Relaxed structures from a DFT study of SiH(NMe2)3 adsorbed on Ge(100)-(2×1), with one OH and one H on each dimer, and every OH on the same side of the row

They can include metastable forms and reference structures, such as a clean host or a free molecule. Learned potentials proposed many of the starting structures, and made any amorphous part.

A slab (C6Ge56H43N3O4Si), relaxed in r2SCAN+rVV10 with the first 32 atoms held:
113
Lattice="11.3135 0 0 0 11.3135 0 0 0 32" pbc="T T F"
H 3.679 0.85 5.012
H 9.329 0.845 5
H 4.81 1.982 5.005
H 10.466 1.981 5.005
H 0.845 3.673 5
H 6.507 3.678 5.011
H 1.98 4.81 5.005
H 7.639 4.811 5.005
H 3.673 6.502 5
H 9.335 6.507 5.012
H 4.809 7.638 5.005
H 10.467 7.639 5.005
H 0.85 9.335 5.012
H 6.502 9.33 5
H 1.982 10.467 5.005
H 7.637 10.466 5.005
Ge 2.828 0 5.94
Ge 8.485 0 5.94
Ge 0 2.828 5.94
Ge 5.657 2.828 5.94
Ge 2.828 5.657 5.94
Ge 8.485 5.657 5.94
Ge 0 8.485 5.94
Ge 5.657 8.485 5.94
Ge 1.414 1.414 7.354
Ge 7.071 1.414 7.354
Ge 4.243 4.243 7.354
Ge 9.899 4.243 7.354
Ge 1.414 7.071 7.354
Ge 7.071 7.071 7.354
Ge 4.243 9.899 7.354
Ge 9.899 9.899 7.354
Ge 11.294 0.024 8.76
Ge 2.805 2.848 8.76
Ge 8.511 2.823 8.761
Ge 0.005 5.631 8.761
Ge 5.639 5.682 8.763
Ge 2.862 8.471 8.757
Ge 8.461 8.503 8.763
Ge 5.67 11.28 8.758
Ge 4.229 1.395 10.085
Ge 7.091 4.271 10.1
Ge 9.877 7.055 10.101
Ge 1.435 9.913 10.083
Ge 9.902 1.426 10.245
Ge 1.4 4.237 10.245
Ge 4.256 7.083 10.255
Ge 7.056 9.883 10.254
Ge 5.699 2.787 11.398
Ge 0.044 8.449 11.4
Ge 2.812 0.015 11.502
Ge 8.451 5.698 11.54
Ge 11.303 2.837 11.728
Ge 2.823 5.662 11.668
Ge 8.482 11.311 11.667
Ge 5.661 8.479 11.759
Ge 4.34 4.152 12.866
Ge 9.998 9.807 12.87
Ge 7.016 1.477 12.996
Ge 9.816 4.327 13.036
Ge 1.356 7.137 13.001
Ge 4.158 9.974 13.037
Ge 1.453 1.355 13.082
Ge 7.12 7.028 13.178
Ge 3.416 2.34 14.195
Ge 0.474 10.736 14.244
Ge 5.152 0.527 14.263
Ge 7.968 3.326 14.282
Ge 6.125 5.039 14.27
Ge 10.82 6.176 14.282
Ge 9.119 8.031 14.278
Ge 2.291 9.002 14.279
H 5.517 0.223 15.726
H 8.328 2.921 15.721
H 11.234 5.813 15.718
H 2.628 8.62 15.73
O 3.217 3.126 15.825
H 5.293 8.351 15.82
O 9.081 8.927 15.833
O 5.394 5.216 15.904
O 11.18 11.069 15.897
H 4.646 4.599 15.984
H 10.448 10.446 16.057
H 2.836 2.537 16.484
H 6.755 9.095 16.502
H 7.785 6.005 16.594
H 8.852 8.404 16.654
C 5.774 8.689 16.755
H 3.98 6.803 17.242
H 5.161 9.509 17.152
H 6.914 3.859 17.589
N 5.873 7.615 17.721
H 9.989 6.255 17.8
Si 7.277 6.643 17.846
C 4.568 7.119 18.113
H 10.679 7.852 18.13
N 8.575 7.745 18.242
C 9.893 7.147 18.423
H 4.008 7.902 18.638
C 6.775 4.027 18.656
H 9.088 9.729 18.718
H 4.67 6.262 18.779
H 5.728 3.789 18.898
N 7.111 5.393 18.995
H 7.378 9.31 18.957
C 8.399 8.944 19.051
H 7.413 3.323 19.206
H 10.065 6.852 19.466
H 8.604 8.752 20.113
C 6.982 5.692 20.405
H 7.259 6.73 20.602
H 5.953 5.548 20.768
H 7.636 5.047 21.004

A slab (C6Ge56H43N3O4Si), relaxed in r2SCAN+rVV10 with the first 32 atoms held:
113
Lattice="11.3135 0 0 0 11.3135 0 0 0 32" pbc="T T F"
H 3.679 0.85 5.012
H 9.329 0.845 5
H 4.81 1.982 5.005
H 10.466 1.981 5.005
H 0.845 3.673 5
H 6.507 3.678 5.011
H 1.98 4.81 5.005
H 7.639 4.811 5.005
H 3.673 6.502 5
H 9.335 6.507 5.012
H 4.809 7.638 5.005
H 10.467 7.639 5.005
H 0.85 9.335 5.012
H 6.502 9.33 5
H 1.982 10.467 5.005
H 7.637 10.466 5.005
Ge 2.828 0 5.94
Ge 8.485 0 5.94
Ge 0 2.828 5.94
Ge 5.657 2.828 5.94
Ge 2.828 5.657 5.94
Ge 8.485 5.657 5.94
Ge 0 8.485 5.94
Ge 5.657 8.485 5.94
Ge 1.414 1.414 7.354
Ge 7.071 1.414 7.354
Ge 4.243 4.243 7.354
Ge 9.899 4.243 7.354
Ge 1.414 7.071 7.354
Ge 7.071 7.071 7.354
Ge 4.243 9.899 7.354
Ge 9.899 9.899 7.354
Ge 11.293 0.024 8.76
Ge 2.805 2.848 8.76
Ge 8.51 2.822 8.761
Ge 0.009 5.63 8.761
Ge 5.636 5.681 8.761
Ge 2.86 8.472 8.758
Ge 8.462 8.504 8.762
Ge 5.669 11.283 8.76
Ge 4.229 1.399 10.09
Ge 7.086 4.266 10.098
Ge 9.882 7.056 10.097
Ge 1.433 9.914 10.084
Ge 9.903 1.427 10.247
Ge 1.403 4.235 10.248
Ge 4.252 7.08 10.254
Ge 7.059 9.886 10.252
Ge 5.695 2.79 11.41
Ge 0.046 8.448 11.403
Ge 2.808 0.02 11.502
Ge 8.454 5.693 11.523
Ge 11.305 2.835 11.732
Ge 2.823 5.66 11.676
Ge 5.659 8.48 11.747
Ge 8.483 11.312 11.67
Ge 4.339 4.154 12.889
Ge 10.001 9.807 12.873
Ge 7.017 1.476 13.002
Ge 9.813 4.331 13.027
Ge 1.351 7.133 13.007
Ge 4.158 9.975 13.026
Ge 1.455 1.355 13.094
Ge 7.125 7.027 13.149
Ge 3.42 2.335 14.215
Ge 5.155 0.516 14.268
Ge 7.972 3.327 14.282
Ge 6.142 5.054 14.264
Ge 10.805 6.18 14.279
Ge 9.096 8.04 14.273
Ge 2.302 8.996 14.278
Ge 0.478 10.728 14.253
H 5.518 0.181 15.726
H 8.336 2.924 15.719
H 11.203 5.77 15.701
H 2.667 8.617 15.724
O 3.221 3.111 15.849
O 8.97 8.954 15.813
O 5.476 5.319 15.917
O 11.175 11.045 15.907
H 10.41 10.459 16.044
H 4.725 4.719 16.051
H 2.833 2.515 16.498
H 8.398 5.684 16.597
H 8.703 8.436 16.624
H 6.472 7.152 16.898
H 0.72 7.302 17.198
H 6.474 8.838 17.453
H 6.926 4.087 17.579
H 10.656 8.311 17.634
H 0.757 4.972 17.747
C 6.706 7.807 17.737
Si 8.825 6.104 17.964
C 11.283 7.491 17.978
N 8.122 7.698 18.104
N 10.503 6.298 18.249
C 7.212 3.937 18.62
C 0.039 5.16 18.557
H 6.051 7.523 18.571
H 7.551 2.9 18.746
H 10.754 4.261 18.698
H 0.51 7.82 18.876
N 8.251 4.874 19
H 8.282 9.584 19.025
H 6.312 4.071 19.234
C 8.418 8.525 19.27
H 0.616 5.34 19.474
H 9.444 8.377 19.6
H 7.749 8.288 20.109
C 8.617 4.793 20.399
H 9.002 3.795 20.65
H 9.395 5.521 20.633
H 7.756 4.987 21.053

A slab (C6Ge56H43N3O4Si), relaxed in r2SCAN+rVV10 with the first 32 atoms held:
113
Lattice="11.3135 0 0 0 11.3135 0 0 0 32" pbc="T T F"
H 3.679 0.85 5.012
H 9.329 0.845 5
H 4.81 1.982 5.005
H 10.466 1.981 5.005
H 0.845 3.673 5
H 6.507 3.678 5.011
H 1.98 4.81 5.005
H 7.639 4.811 5.005
H 3.673 6.502 5
H 9.335 6.507 5.012
H 4.809 7.638 5.005
H 10.467 7.639 5.005
H 0.85 9.335 5.012
H 6.502 9.33 5
H 1.982 10.467 5.005
H 7.637 10.466 5.005
Ge 2.828 0 5.94
Ge 8.485 0 5.94
Ge 0 2.828 5.94
Ge 5.657 2.828 5.94
Ge 2.828 5.657 5.94
Ge 8.485 5.657 5.94
Ge 0 8.485 5.94
Ge 5.657 8.485 5.94
Ge 1.414 1.414 7.354
Ge 7.071 1.414 7.354
Ge 4.243 4.243 7.354
Ge 9.899 4.243 7.354
Ge 1.414 7.071 7.354
Ge 7.071 7.071 7.354
Ge 4.243 9.899 7.354
Ge 9.899 9.899 7.354
Ge 11.289 0.018 8.762
Ge 8.497 2.797 8.759
Ge 2.811 2.852 8.76
Ge 0.027 5.648 8.76
Ge 5.634 5.674 8.762
Ge 2.837 8.457 8.759
Ge 8.467 8.509 8.761
Ge 5.689 11.3 8.758
Ge 4.265 1.431 10.086
Ge 7.058 4.223 10.092
Ge 9.92 7.095 10.095
Ge 1.396 9.883 10.095
Ge 1.419 4.252 10.246
Ge 4.23 7.061 10.246
Ge 9.885 1.401 10.253
Ge 7.084 9.912 10.251
Ge 8.526 5.621 11.403
Ge 2.868 11.281 11.398
Ge 5.644 2.841 11.513
Ge 11.289 8.515 11.525
Ge 11.311 2.826 11.671
Ge 2.821 5.658 11.731
Ge 5.654 8.488 11.665
Ge 8.487 11.31 11.752
Ge 1.509 1.318 12.879
Ge 7.165 6.982 12.876
Ge 9.845 4.309 12.997
Ge 1.334 7.149 13.034
Ge 4.186 9.966 12.988
Ge 6.992 1.486 13.05
Ge 4.284 4.18 13.094
Ge 9.953 9.85 13.144
Ge 6.247 5.17 14.208
Ge 5.12 0.504 14.281
Ge 3.304 2.241 14.251
Ge 7.985 3.361 14.269
Ge 10.793 6.16 14.284
Ge 8.962 7.883 14.255
Ge 2.342 9.002 14.268
Ge 0.622 10.839 14.262
H 5.441 0.102 15.728
H 8.36 3.075 15.732
H 11.139 5.774 15.732
H 2.753 8.649 15.708
O 0.531 0.364 15.839
O 6.067 5.954 15.838
O 2.699 2.568 15.906
O 8.291 8.146 15.904
H 7.571 7.511 16.05
H 8.207 10.747 15.957
H 1.986 1.93 16.083
H 9.358 0.69 16.46
H 5.694 5.363 16.501
H 0.239 11.144 16.64
C 8.427 0.185 16.73
H 7.619 0.93 16.705
H 0.456 8.764 16.818
H 10.037 8.899 17.203
C 11.044 8.988 17.61
H 0.176 1.756 17.66
H 7.053 9.416 17.735
H 2.052 10.256 17.936
N 8.53 10.882 18.035
H 10.301 2.982 18.113
N 11.272 10.342 18.126
H 11.174 8.227 18.391
C 7.317 10.208 18.446
C 11.038 2.267 18.509
H 6.471 10.909 18.499
C 1.299 10.462 18.704
H 0.507 2.848 19.012
Si 9.927 11.055 19
H 1.458 0.156 19.084
N 10.433 1.322 19.428
H 7.446 9.757 19.431
H 1.452 9.75 19.526
H 8.988 2.665 20.218
H 9.617 10.346 20.269
C 9.789 1.985 20.546
H 10.517 2.58 21.109
H 9.353 1.253 21.228

A slab (C6Ge56H43N3O4Si), relaxed in r2SCAN+rVV10 with the first 32 atoms held:
113
Lattice="11.3135 0 0 0 11.3135 0 0 0 32" pbc="T T F"
H 3.679 0.85 5.012
H 9.329 0.845 5
H 4.81 1.982 5.005
H 10.466 1.981 5.005
H 0.845 3.673 5
H 6.507 3.678 5.011
H 1.98 4.81 5.005
H 7.639 4.811 5.005
H 3.673 6.502 5
H 9.335 6.507 5.012
H 4.809 7.638 5.005
H 10.467 7.639 5.005
H 0.85 9.335 5.012
H 6.502 9.33 5
H 1.982 10.467 5.005
H 7.637 10.466 5.005
Ge 2.828 0 5.94
Ge 8.485 0 5.94
Ge 0 2.828 5.94
Ge 5.657 2.828 5.94
Ge 2.828 5.657 5.94
Ge 8.485 5.657 5.94
Ge 0 8.485 5.94
Ge 5.657 8.485 5.94
Ge 1.414 1.414 7.354
Ge 7.071 1.414 7.354
Ge 4.243 4.243 7.354
Ge 9.899 4.243 7.354
Ge 1.414 7.071 7.354
Ge 7.071 7.071 7.354
Ge 4.243 9.899 7.354
Ge 9.899 9.899 7.354
Ge 11.294 0.019 8.759
Ge 2.809 2.849 8.758
Ge 8.5 2.814 8.764
Ge 0.02 5.637 8.76
Ge 5.636 5.679 8.761
Ge 2.853 8.462 8.76
Ge 8.463 8.506 8.759
Ge 5.677 11.293 8.759
Ge 4.246 1.417 10.09
Ge 7.068 4.252 10.103
Ge 9.896 7.071 10.09
Ge 1.421 9.898 10.087
Ge 9.895 1.412 10.243
Ge 1.419 4.244 10.246
Ge 7.066 9.893 10.249
Ge 4.249 7.071 10.255
Ge 0.013 8.476 11.449
Ge 5.656 2.828 11.466
Ge 8.487 5.667 11.474
Ge 2.845 11.303 11.454
Ge 0 2.828 11.69
Ge 2.834 5.654 11.707
Ge 5.662 8.483 11.721
Ge 8.479 11.31 11.697
Ge 1.488 1.34 12.978
Ge 6.998 1.479 13.006
Ge 4.311 4.169 13.025
Ge 9.837 4.31 12.999
Ge 7.142 7 13.047
Ge 1.349 7.141 13.006
Ge 9.975 9.823 12.983
Ge 4.173 9.97 13.022
Ge 0.542 10.781 14.223
Ge 5.141 0.523 14.277
Ge 3.349 2.285 14.253
Ge 8.001 3.316 14.264
Ge 6.227 5.07 14.265
Ge 10.817 6.152 14.265
Ge 9.065 7.953 14.256
Ge 2.306 8.999 14.265
H 5.518 0.189 15.728
H 8.36 2.96 15.714
H 11.175 5.767 15.709
H 2.644 8.634 15.718
O 0.159 0.049 15.888
O 2.879 2.783 15.917
O 8.807 8.596 15.923
O 5.925 5.409 15.999
H 5.965 8.31 16.047
H 5.017 5.71 16.152
H 2.179 2.211 16.254
H 10.824 10.787 16.312
H 8.271 8.001 16.461
H 4.58 9.293 16.549
H 3.39 6.271 16.717
C 5.48 8.795 16.912
H 0.605 8.496 17.044
H 6.165 9.569 17.279
H 0.967 6.844 17.568
H 2.277 10.317 17.682
H 3.899 4.242 17.923
H 6.963 6.744 17.857
C 1.044 7.894 17.854
Si 3.637 7.052 17.983
N 5.158 7.852 17.962
N 2.425 8.254 18.095
C 2.602 9.636 18.483
C 6.34 7.288 18.583
H 0.427 8.046 18.75
H 3.648 9.834 18.711
C 3.896 4.48 18.987
H 6.945 8.081 19.04
N 3.532 5.866 19.204
H 4.891 4.243 19.393
H 6.058 6.581 19.363
H 2.006 9.874 19.374
H 3.172 3.816 19.476
C 3.4 6.228 20.599
H 3.087 7.27 20.69
H 2.646 5.602 21.092
H 4.343 6.106 21.153

A slab (C6Ge56H43N3O4Si), relaxed in r2SCAN+rVV10 with the first 32 atoms held:
113
Lattice="11.3135 0 0 0 11.3135 0 0 0 32" pbc="T T F"
H 3.679 0.85 5.012
H 9.329 0.845 5
H 4.81 1.982 5.005
H 10.466 1.981 5.005
H 0.845 3.673 5
H 6.507 3.678 5.011
H 1.98 4.81 5.005
H 7.639 4.811 5.005
H 3.673 6.502 5
H 9.335 6.507 5.012
H 4.809 7.638 5.005
H 10.467 7.639 5.005
H 0.85 9.335 5.012
H 6.502 9.33 5
H 1.982 10.467 5.005
H 7.637 10.466 5.005
Ge 2.828 0 5.94
Ge 8.485 0 5.94
Ge 0 2.828 5.94
Ge 5.657 2.828 5.94
Ge 2.828 5.657 5.94
Ge 8.485 5.657 5.94
Ge 0 8.485 5.94
Ge 5.657 8.485 5.94
Ge 1.414 1.414 7.354
Ge 7.071 1.414 7.354
Ge 4.243 4.243 7.354
Ge 9.899 4.243 7.354
Ge 1.414 7.071 7.354
Ge 7.071 7.071 7.354
Ge 4.243 9.899 7.354
Ge 9.899 9.899 7.354
Ge 11.287 0.019 8.758
Ge 8.498 2.812 8.756
Ge 2.807 2.854 8.754
Ge 0.02 5.641 8.767
Ge 5.629 5.68 8.758
Ge 2.85 8.463 8.761
Ge 8.47 8.507 8.761
Ge 5.681 11.288 8.766
Ge 4.253 1.434 10.083
Ge 7.06 4.243 10.085
Ge 9.89 7.069 10.106
Ge 1.408 9.896 10.09
Ge 9.886 1.407 10.24
Ge 1.424 4.247 10.251
Ge 4.243 7.076 10.255
Ge 7.077 9.888 10.258
Ge 2.829 0.018 11.427
Ge 5.66 2.837 11.472
Ge 8.445 5.668 11.459
Ge 0.007 8.477 11.476
Ge 8.474 0.008 11.718
Ge 11.29 2.835 11.674
Ge 2.87 5.628 11.717
Ge 5.699 8.446 11.72
Ge 4.211 10 12.941
Ge 1.476 1.366 12.979
Ge 7.01 1.522 13.034
Ge 9.759 4.277 12.96
Ge 1.348 7.091 13.01
Ge 9.947 9.81 13.03
Ge 4.459 4.272 13.051
Ge 7.05 6.866 13.089
Ge 2.34 9.02 14.145
Ge 3.373 2.377 14.158
Ge 10.766 6.106 14.201
Ge 8.997 7.875 14.229
Ge 0.563 10.765 14.224
Ge 5.116 0.547 14.253
Ge 7.888 3.429 14.308
Ge 6.078 5.21 14.723
H 11.068 5.627 15.632
H 2.81 8.812 15.619
H 5.433 0.149 15.716
H 8.452 2.906 15.659
O 2.841 2.922 15.858
O 8.747 8.251 16.003
O 0.334 11.106 16.012
H 8 8.851 16.093
H 10.744 0.089 16.162
H 2.151 2.326 16.174
H 2.603 4.54 16.194
O 2.423 5.484 16.461
H 0.347 6.93 16.84
H 5.988 7.181 16.836
H 2.376 8.169 16.872
H 4.569 8.209 16.949
H 0.167 8.609 17.4
C 5.237 7.572 17.532
C 0.581 7.628 17.638
N 2.064 7.741 17.769
Si 2.913 6.069 17.869
H 0.893 4.172 17.964
H 6.139 5.137 17.983
N 4.524 6.479 18.18
H 5.748 8.196 18.279
H 0.175 7.261 18.58
H 1.918 9.648 18.647
C 5.446 5.502 18.749
C 2.4 8.693 18.857
H 3.476 8.822 18.922
C 1.196 4.232 19.009
H 4.903 4.648 19.152
N 2.254 5.215 19.176
H 1.529 3.238 19.331
H 0.315 4.501 19.605
H 6.031 5.956 19.559
H 2.023 8.29 19.796
C 2.653 5.392 20.558
H 3.447 6.134 20.635
H 3.023 4.452 20.986
H 1.806 5.722 21.174
